## grain-boundary diffusion of Ti along the (10-11)[1-210] symmetric tilt boundary of hcp Ru
RPBE results
remark: the same calculation in r2SCAN missed its lab check
energy of the substitutional Ti above the most stable state of Ti there: 0.00 eV
energy of the pair of substitutional Ti and a vacancy on Ru sites above the most stable state of Ti there: 1.84 eV

## Ti diffusion along the Σ9 (114)[1-10] symmetric tilt grain boundary in bcc W
r2SCAN results
remark: this method missed its lab check
energy of the substitutional Ti above the most stable state of Ti there: 0.00 eV
energy of the pair of substitutional Ti and a vacancy on W sites above the most stable state of Ti there: 2.07 eV
energy of the Ti interstitial or interstitialcy above the most stable state of Ti there: 1.65 eV